Calculations on Co1 Si1 V1 (F$\bar{4}$3m) ((001)-plane biaxial strain: +2%) with LDA yield an E$_{strain}$ of 11.96 meV per atom and a half-trace of the in-plane stress tensor (compression negative) of 7.480 GPa.
With PBE, we obtain for Ti$_2$GaC MAX phase (strained +5.4% in shear between [0001] and [11$\bar{2}$0]) a DOS near E$_F$ (about ±0.2 eV) of 0.348 states/eV per atom, an E$_{strain}$ of 12.87 meV per atom and a tangential stress of 5.414 GPa.